In₂GaBi₃S₉, atomically thin sheet
functional: DFT (PBE)
remark: doubtful
electron affinity: 5.20 eV

W5Ge3 in P63/mcm, +0.75% biaxial strain in the (0001) plane
functional: DFT (PBEsol)
lattice constant a: 7.420 Å
lattice constant c: 5.116 Å
density: 15.48 g/cm³
mean distance to the nearest neighbour: 2.557 Å
shortest distance from W to its first shell of neighbours: 2.557 Å
longest distance from W to its first shell of neighbours: 3.222 Å